HISS gives vacant O site near the junction of Si4O5N2 with the (001) surface of Si (0.6 Å into the Si from interface 2) (remark: one site in one model; shallow levels aren't counted; a nearby site is lower; a lower state of another sort isn't counted) a charge state of lowest formation energy over the whole Si band gap of 0.00 e.